Computed values

When ZrPdHg2 (P4/mmm) is calculated with HSE06 hybrid DFT, the density of states within about 0.2 eV of the Fermi level is 0.593 states/eV per atom. When Co3IrNi2 (P2/m) is calculated with DFT-LDA, the magnetic moment is 1.03 μB/atom. When Al6As3Sb2Bi (C2/m) is calculated with BEEF-vdW, the density of states within about 0.4 eV of the Fermi level is 0.397 states/eV per atom. We ran HSE06 hybrid DFT on ordered Ba0.5Ca0.5ZnBi2 (Imma) and found that its calculated band gap is 0.00 eV.